DFT results

Crystal, Symmetry, Case, Method, Remark, Result
IGZO, "P2/m, monoclinic", "Li_Zn–Hf_In center, Ga and Zn arranged in rows, 0 charge state, 6-fold oxygen-coordinated In site, bond lengths 2.17 to 2.23 Å", r²SCAN, such values missed their lab check, initial-state ΔBE(O 1s) vs. defect-free crystal (single atom at r = 3.2 Å from defect center) -0.13 eV; initial-state ΔBE(O 1s) vs. defect-free crystal (single atom at r = 3.6 Å from defect center) -0.07 eV; initial-state ΔBE(O 1s) vs. defect-free crystal (single atom at r = 3.8 Å from defect center) -0.07 eV; initial-state ΔBE(O 1s) vs. defect-free crystal (single atom at r = 4.2 Å from defect center) 0.45 eV; initial-state ΔBE(O 1s) vs. defect-free crystal (single atom at r = 4.3 Å from defect center) 0.42 eV; initial-state ΔBE(O 1s) vs. defect-free crystal (single atom at r = 5.9 Å from defect center) 0.24 eV
"hydroxylated α-cristobalite SiO2(101) (single silanols, 4.9 OH/nm²)", -, "band of the O-H stretch of OH bonded to Si (2 modes per cell) at the reacting site before the step O-H* + GaMe3 → O-GaMe2* + CH4, 1.6 nm² surface cell", r²SCAN+rVV10, -, mean bond distance of the stretching bonds 0.964 angstrom; Cartesian force constant of the bonded pair projected onto the bond axis 48.9 eV/Å²